Within HSE06, Ge_N (q = 0) (site 2 of 2) in Zr8Ge2C3N3 (P-3m1, trigonal) (supercell size: 48 atoms) is found to have a density of electronic states g(E) within roughly 0.4 eV on either side of the Fermi level of 0.253 states/eV per atom.
CeTiGe (100) (P4/nmm, tetragonal) (10.0 Å thick film) was studied in PBEsol (remark: doubtful), where its slab thickness d between the centres of the outermost atoms equals 8.044 angstrom.
Within LDA, a sheet of InAlTe3 (R3m, rhombohedral) (2-layer stack) is found to have a density of electronic states g(E) within roughly 0.2 eV on either side of the Fermi level of 0.393 states/eV per atom.
Zn_Ga (site 6 of 6) in Ga6NP2As3 (Pm, monoclinic) (1 of 12 replaced) was studied in LDA, where its substitution energy E_sub equals 0.72 eV.
Within SevenNet-l3i5 (machine-learned potential), ScAl3Te6 (R3, rhombohedral) is found to have a ΔEf of -0.56 eV per atom.
Within HISS, the (110) surface of Mg5Rh4In (P4/mmm) (8.8 Å film) (remark: doubtful: it includes the strain energy of another functional's geometry) is found to have a surface energy of 1.45 J m⁻².
Sr2CuFeO3S (100) (P4/nmm, tetragonal) (3.8 Å thick film) was studied in HSE06 (remark: doubtful: a reported test of magnetic order or of stability may not show what is said of it), where its net spin moment equals 0.62 μB/atom.
Within HSEsol, V_Ba (q = 0) in BaAuGa (P2_13, cubic) (supercell size: 24 atoms) is found to have a density of electronic states g(E) within roughly 0.4 eV on either side of the Fermi level of 0.418 states/eV per atom.